DFT results

InGaZnO4 with an amorphous structure, 12 non-hydroxyl O atoms (those within 4 Å of the defect) at interstitial H (charge -1; as a hydroxyl; nearest metals Zn at 2.4 Å, Ga at 2.5 Å, Ga at 2.7 Å, Zn at 2.9 Å and Zn at 2.9 Å) by r²SCAN (remark: not checked against measurements; a learned potential made the glass; it may ionize in a larger cell; metals trap two of the electrons, and in HSE06 such forms are almost never as stable as charge +1; without the cell's charged background, about 0.2 eV higher per unit of positive charge) -> average defect-induced change in the initial-state O 1s binding energy of the same atoms -0.07 eV
amorphous multicomponent oxide with In, Ga and Zn cations in a mole ratio of 2:1:1, 12 O atoms (those within 4 Å of the defect) at an O vacancy (charge 0; the missing O was bonded to 2 In and 2 Zn; nearest metals In at 1.3 Å, In at 1.8 Å, Zn at 2.3 Å, Zn at 2.7 Å and Ga at 3.5 Å) by r²SCAN (remark: not checked against measurements; a learned potential made the glass; includes a lasting rearrangement of the glass) -> average defect-induced change in the initial-state O 1s binding energy of the same atoms 0.00 eV
amorphous multicomponent oxide with In, Ga and Zn cations in a mole ratio of 3:1:2, 12 O atoms (those within 4 Å of the defect) at an O vacancy holding one H (charge +1; as H on metal; the missing O was bonded to 2 In, 1 Ga and 1 Zn; nearest metals Zn at 1.8 Å, In at 2.0 Å, In at 2.1 Å, Ga at 2.8 Å and Ga at 3.5 Å) by r²SCAN (remark: not checked against measurements; a learned potential made the glass; without the cell's charged background, about 0.2 eV higher per unit of positive charge) -> average defect-induced change in the initial-state O 1s binding energy of the same atoms -0.04 eV